| Crystal | Space group | Case | Method | Remark | Result |
|---|---|---|---|---|---|
| I1 In1 | Cmcm, No. 63 | at p = 4 GPa | PET-OMAD-S (machine-learned potential) | - | arithmetic mean of the Voigt and Reuss shear moduli 15.50 GPa; Young's modulus (Voigt–Reuss–Hill average) 41.38 GPa; VRH Poisson's ratio 0.335; polycrystalline longitudinal sound velocity 3.055 km/s; transverse sound velocity v_t of the polycrystalline aggregate 1.524 km/s; Debye temperature from elastic constants 163.7 K |
| fluorite-type ScH2 | - | - | LDA | doubtful | arithmetic mean of the Voigt and Reuss shear moduli 70.89 GPa; Young's modulus (Voigt–Reuss–Hill average) 174.8 GPa; C11 180.2 GPa; C12 73.55 GPa; VRH Poisson's ratio 0.233; polycrystalline longitudinal sound velocity 8.191 km/s |
| chalcopyrite GaAlAs2 | I-42d | - | PBEsol | - | arithmetic mean of the Voigt and Reuss shear moduli 41.14 GPa; Young's modulus (Voigt–Reuss–Hill average) 103.5 GPa; C11 108.9 GPa; C12 52.32 GPa; C13 52.22 GPa |
| Al1 C2 Ta1 | R-3m, No. 166 | - | PET-MAD-S 1.6 (machine-learned potential) | - | arithmetic mean of the Voigt and Reuss shear moduli 171.0 GPa; Young's modulus (Voigt–Reuss–Hill average) 418.5 GPa; C11 523.3 GPa; C12 121.7 GPa; C13 111.5 GPa; C33 534.9 GPa |